At the GFN1-xTB (tight binding) level, In4P2AsN (R3m) shows a G_VRH of 15.93 GPa, a VRH Young's modulus of 43.94 GPa, a second-order elastic constant C11 of 91.08 GPa, a second-order elastic constant C12 of 46.63 GPa, a second-order elastic constant C13 of 42.30 GPa and a second-order elastic constant C33 of 102.2 GPa.
According to DFT (PBE), K4ZnP2 (R-3m) (+0.5% biaxial strain parallel to (0001)) has a total energy per atom referenced to zero strain of 0.277 meV atom⁻¹ and an average in-plane normal stress (+ tensile, − compressive) of 0.251 GPa.
Measurements on SrAl4O7 (C2/c) find an optical gap of 5.11 eV (powder, doped with 15% Dy3+, combustion synthesis, UV absorption). At the HSE06@PBE level, SrAl4O7 (C2/c) (under uniaxial strain of -3.6% in the [100] direction, other dimensions fixed) shows a calculated lowest direct bandgap of 5.747 eV.
At the DFT (LDA) level, LaYCu2Sb4 (P4mm) (uniaxially strained by -1.2% along [100]) shows a volume of 22.6 Å3/atom.
At the optB88-vdW level, HfSiO4 (Fmmm) (-2.4% uniaxial strain along [010], other dimensions held) shows a harmonic mean of the directional hole effective masses of 1.820 mₑ.
At the SCAN level, WV3O8 (C2/m) (remark: doubtful: it includes the strain energy of another functional's geometry) shows a formation enthalpy of -2.59 eV atom⁻¹.
According to DFT (PBEsol), LaPb2NbO6 (Amm2) has an electron effective mass of 0.55 mₑ.
According to r2SCAN+D3(BJ), TiSn2S5Se (P3m1) (keeping the HfSn2S5Se lattice) has a harmonic mean of the directional hole effective masses of 0.653 mₑ.
According to revPBE+D3(BJ), Pb3C2Ge (P21) has a calculated bandgap of 0.00 eV.
According to DFT (PBEsol), GaSb4As5 (Cm) (remark: doubtful: the gap is so narrow that the bands may be crossed or inverted) has a calculated lowest direct bandgap of 0.340 eV.
At the DFT (PBE) level, AuPdNi2 (I-4m2) shows an electronic density of states near the Fermi level (within about 0.2 eV) of 1.515 states/eV per atom, a mean Fermi speed of 2.283 10⁵ m/s, a spin polarization around the Fermi energy of -76.17 % and a largest local magnetic moment (spin contribution) of 0.652 μ_B.
At the DFT (PBEsol) level, ScBi2AlO6 (R3) (+3% biaxial strain parallel to (0001)) shows an electron effective mass of 0.57 mₑ.
At the DFT (PBE) level, Ni5Te8 (P-3m1) shows a volume of 21.8 Å3/atom.
At the DFT (PBEsol) level, chalcopyrite LiInTe2 (I-42d) shows an electron effective mass of 0.19 mₑ.
According to DFT (PBE), AgScPBr (R3m) has a second-order elastic constant C44 of -2.70 GPa.
At the LAK level, PdNi (R-3m) shows a total magnetic moment per atom of 0.59 μ_B/atom.
According to DFT (PBE), GeSi2O6 (C2) (keeping the SnSi2O6 lattice) has a G_VRH of 39.16 GPa and a VRH Young's modulus of 78.43 GPa.
According to PET-OMat-S (machine-learned potential), Ta5MoC6 (C2/m) has a formation enthalpy of -0.52 eV atom⁻¹.
When unstrained IrSb3 (skutterudite, Im-3) is measured, a = 9.253 Å (298 K) and the density is 9.35 g/cm³ (298 K, X-ray density). According to DFT (r2SCAN), skutterudite IrSb3 (uniaxially strained by +0.8% along [111]) has an a-axis lattice constant of 9.339 Å, a D_calc of 9.092 g/cc, an average nearest-neighbor distance of 2.636 Å, a shortest bond length from Ir to its first coordination sphere of 2.635 Å, a distance from Ir to its farthest first-shell neighbor of 2.644 Å and an average transverse strain of -0.213 %.
According to DFT (PBEsol), Na3Cl2Br (P-6m2) (-3% biaxial strain parallel to (0001)) has a volume of 22.5 Å3/atom.
According to DFT (PBEsol), KSrNbPO6 (F-43m) has an electronic density of states near the Fermi level (within about 0.2 eV) of 0.374 states/eV per atom.
At the DFT (PBEsol) level, AuInSn (Amm2) shows a formation enthalpy of -0.23 eV atom⁻¹.
At the DFT (r2SCAN) level, PtCoB2 (I-4m2) (+1.5% (001) biaxial strain, out-of-plane dimension fixed) shows a calculated bandgap of 0.00 eV.
At the optB86b-vdW level, rock-salt ZrN (Fm-3m) shows an electronic density of states near the Fermi level (within about 0.2 eV) of 0.333 states/eV per atom and a mean Fermi speed of 10.20 10⁵ m/s.